{"formula": "GeSiTi", "case": "(010)-cut slab, slab thickness of about 8 Å, surface indexed in the ordered cell", "xc": "LDA", "length of lattice vector a [Å]": 4.844, "b-axis length [Å]": 4.918, "mean nearest-neighbour (NN) spacing [Å]": 2.520, "thickness t measured between outermost atomic centres [Å]": 7.289}
{"formula": "AgAu (101̄1) surface", "sg": "R3̄m", "case": "slab thickness = 10.1 Å", "xc": "PBE", "mean nearest-neighbour (NN) spacing [Å]": 2.875, "z_max − z_min of the slab's atomic positions [Å]": 9.035, "minimum atomic pair distance r_min [Å]": 2.826}